Within hybrid DFT (HSE06), a germanium atom occupying an arsenic lattice site (GeAs) (next to 6 Fe and 3 Mn) in MnFeAs (P6̄2m) (substituted fraction x = 1/9) (remark: doubtful: it includes the strain energy of another functional's geometry) is found to have a substitution energy of -0.11 eV.

Within r2SCAN+SOC, a zirconium atom occupying an yttrium lattice site (ZrY) in YRh₂GaSi (P4/nmm) (substituted fraction x = 1/8) (remark: doubtful: it includes the strain energy of another functional's geometry) is found to have a substitution energy of 0.91 eV.

An aluminum atom occupying a cadmium lattice site (AlCd) (site 3 of 3) in PbCdS₂ (P1) (substituted fraction x = 1/6) was studied in hybrid DFT (HSE06) (remark: doubtful: it includes the strain energy of another functional's geometry), where its substitution energy equals 0.20 eV.

Within SevenNet-0+D3(BJ) (machine-learned potential), a nitrogen atom occupying an oxygen lattice site (NO) (site 3 of 3) in MgY₂HfO₆ (P2₁/c) (substituted fraction x = 1/24) is found to have a substitution energy of 4.75 eV.